First-principles data

GePt8 in I4/mmm, no. 139; r2SCAN+SOC; mean density of states in a window of roughly ±0.2 eV centred on EF 0.961 states/eV per atom
Mg2Ir3Zn3 in Amm2, (010) surface, 5.9 Å film; r2SCAN+SOC; mean density of states in a window of roughly ±0.2 eV centred on EF 0.671 states/eV per atom
AuNb4 in C2/m, no. 12, (001) facet, thickness t = 10.8 Å; DFT-PBEsol; mean density of states in a window of roughly ±0.2 eV centred on EF 1.091 states/eV per atom
Ag2CuAl4 in Imm2; DFT (LDA); mean density of states in a window of roughly ±0.2 eV centred on EF 0.347 states/eV per atom
hcp Au in P63/mmc, (11-20) surface, 8.5 Å film; DFT-r2SCAN (remark: doubtful); mean density of states in a window of roughly ±0.2 eV centred on EF 0.214 states/eV per atom
BaO6PdSb in P312, no. 149; BLYP; mean density of states in a window of roughly ±0.2 eV centred on EF 0.861 states/eV per atom
AuCaGeY in F-43m, no. 216; TASK; mean density of states in a window of roughly ±0.2 eV centred on EF 0.185 states/eV per atom; mean magnitude of the group velocity on the Fermi surface 4.771 10⁵ m/s
Al2C2MoNb3 in P3m1, no. 156, (11-20) facet, thickness t = 7.7 Å; DFT-PBEsol; mean density of states in a window of roughly ±0.2 eV centred on EF 0.667 states/eV per atom
GaMnNi3, film, in (110) orientation,, ~8 Å thick, indexed on the ordered crystal's axes, outermost Ni replaced by Pt; DFT-HSE06 (remark: doubtful: the cells may differ in a second way, such as a distortion that only some of them made, so their differences needn't come from the stated change); mean density of states in a window of roughly ±0.2 eV centred on EF 0.288 states/eV per atom; electron spin polarization in an energy window around EF -6.30 %; highest spin magnetic moment among all atomic sites 4.253 μB
Ti3C in Immm, (010) surface, 12.5 Å film; BLYP; mean density of states in a window of roughly ±0.2 eV centred on EF 0.905 states/eV per atom
CoSc2Si2 in C2/m, no. 12; MS-B86bl; mean density of states in a window of roughly ±0.2 eV centred on EF 0.682 states/eV per atom
CoIr4Ru4, film, in (100) orientation,, ~8 Å thick, indexed on the ordered crystal's axes, outermost Ir replaced by Pt; DFT-HSE06; mean density of states in a window of roughly ±0.2 eV centred on EF 0.598 states/eV per atom; electron spin polarization in an energy window around EF -1.69 %; highest spin magnetic moment among all atomic sites 2.363 μB
NaO6Pb2Ru in P21/c, no. 14, (001) facet, thickness t = 12.1 Å; DFT-PBEsol; mean density of states in a window of roughly ±0.2 eV centred on EF 0.290 states/eV per atom; electron spin polarization in an energy window around EF 45.77 %; highest spin magnetic moment among all atomic sites 0.795 μB
Al5NbRu6 in Immm, no. 71, (001) facet, thickness t = 12.7 Å; r2SCAN+SOC; mean density of states in a window of roughly ±0.2 eV centred on EF 0.741 states/eV per atom
AlY2Zn in P4/mmm, no. 123, (110) facet, thickness t = 10.0 Å; DFT-HSE06; mean density of states in a window of roughly ±0.2 eV centred on EF 0.680 states/eV per atom
Co4Ir3Pt in P4mm, no. 99, (110) facet, thickness t = 7.5 Å; DFT-HSE06; mean density of states in a window of roughly ±0.2 eV centred on EF 0.502 states/eV per atom; electron spin polarization in an energy window around EF -19.95 %; highest spin magnetic moment among all atomic sites 2.380 μB